Simulation summary

## PdNiSi2 (space group P21/m), (010) surface, 5.1 Å film
MACE-MPA-0 (machine-learned potential) results
specific surface energy: 1.51 J/m²

## WGeSi (space group I4mm)
DFT (PBEsol) results
density of states within about 0.4 eV of the Fermi energy: 0.195 states/eV per atom
Voigt–Reuss–Hill shear modulus: 167.5 GPa
polycrystalline Young's modulus (Hill): 397.9 GPa
elastic stiffness c11: 385.6 GPa
elastic stiffness c12: 137.2 GPa
elastic stiffness c13: 103.0 GPa

## CaBe₂Ge₂ (space group P4/nmm)
revTPSS results
density of states within about 0.4 eV of the Fermi energy: 0.145 states/eV per atom

## InGaAl₂O₆ (space group R3), In_Ga⁰, supercell size: 40 atoms, reference: pure elements
DFT (LDA) results
remark: doubtful: it includes the strain energy of another functional's geometry
formation energy E_f: 0.97 eV

## MgZnO₂, film with its surfaces parallel to the (001) planes, thickness ≈ 9 Å, indexed as {100} in the underlying cubic cell
vdW-DF2 results
ionisation energy: 4.69 eV

## InGaSeTe (space group P6̄m2), Ge_Ga, at a (0001) biaxial strain of -0.5% (ordered structure's axes), site fraction 1/8
SevenNet-0 (machine-learned potential) results
remark: doubtful: it includes the strain energy of another functional's geometry
substitution energy E_sub: 0.64 eV

## CsBiF₆, film with its surfaces parallel to the (112̄0) planes, roughly 8 Å in thickness, outermost F sites occupied by Cl
HSE06@PBE results
ionisation energy: 9.56 eV

## (010)-oriented Ta₂AsP surface (space group Imm2), t_film = 5.0 Å
DFT (r2SCAN) results
remark: doubtful: it includes the strain energy of another functional's geometry
specific surface energy: 2.81 J/m²

## SnGeSi₆C₈ (space group Cm)
HSE06@PBE results
calculated bandgap energy: 1.67 eV

## Ni3Al5 (space group P4/mmm)
revPBE results
density of states within about 0.4 eV of the Fermi energy: 0.305 states/eV per atom

## W3Mo (space group R-3m), (0001) surface, 3.7 Å film
DFT (PBE) results
work function φ: 4.03 eV

## TaNbBi2 (space group Pc)
DFT (PBEsol) results
calculated bandgap energy: 0.00 eV

## CaPt₅ (space group P6/mmm), Sr_Ca, 1 out of 6
DFT (PBE) results
remark: doubtful: it includes the strain energy of another functional's geometry
substitution energy E_sub: 0.02 eV

## (100)-oriented YCuCoP₂ surface (space group I4̄m2), t_film = 7.7 Å
DFT (LDA) results
density of states within about 0.2 eV of the Fermi energy: 0.571 states/eV per atom

## Pd₂Pt₂GeSi₃ (space group Pm), Siᵢ⁰, supercell size: 32 atoms, reference: pure elements
DFT (r2SCAN) results
remark: doubtful: it includes the strain energy of another functional's geometry
formation energy E_f: 2.73 eV

## MoReSe4 (space group C2/m), sheet, 1 layer
PBE+D3(BJ) results
density of states within about 0.2 eV of the Fermi energy: 0.415 states/eV per atom

## Co3NiPtCu3Al8 (space group Pmm2)
SCAN results
total magnetic moment per atom: 0.13 μB/atom

## (112̄0)-oriented Al₂CTe surface (space group R3m), t_film = 3.6 Å
hybrid DFT (HSE06) results
calculated smallest valence-to-conduction band gap at the same k-point: 2.375 eV

## FeNiB₂ (space group I4̄m2), V_Fe⁰, 32-site supercell
DFT (r2SCAN) results
density of states within about 0.4 eV of the Fermi energy: 0.394 states/eV per atom
electron spin polarization in an energy window around EF: 1.90 %
net spin magnetic moment per cell: 9.053 Bohr magnetons
maximum atom-resolved spin moment: 1.482 Bohr magnetons

## 24H-CdI2 (space group P3m1), sheet, 2 layers
CHGNet 0.3.0+D3(BJ) (machine-learned potential) results
cleavage energy: 0.22 J/m²

## ScBi₂AlO₆ (space group R3)
DFT (PBE) results
cell volume per atom: 13.4 Å³ per atom

## α-LiAlO₂ (space group R3̄m), Fᵢ⁰, in-plane biaxial strain of -0.75%, (0001) orientation (pseudocubic {111}), 28-atom simulation cell
DFT (PBE) results
net spin magnetic moment per cell: 1 Bohr magnetons
maximum atom-resolved spin moment: 0.319 Bohr magnetons

## PbSnO2 (space group P4/nmm), sheet, 1 layer
HSE06@PBE results
remark: doubtful
E_vac − E_CBM: 1.59 eV

## (101)-oriented Th₃Ge₂ surface (space group P4/mbm), t_film = 3.6 Å
PET-OMat-S (machine-learned potential) results
specific surface energy: 1.43 J/m²